1. Si (space group Fd-3m, cubic), Zr_Si at the 30° Shockley partial, Burgers vector 1/6⟨112⟩, line along ⟨110⟩, glide plane (111), core structure: glide set, with its core atoms paired along the line, one defect per 15.4 Å of line: r²SCAN distance from Zr to its nearest atom (at the core, charge 0) 2.56 Å, Löwdin charge of Zr (at the core, charge 0) 0.53 e, distance of its best site from the core's centre (charge 0) 1.3 Å, excess Voronoi volume of its best site in the clean core (charge 0) 1.1 %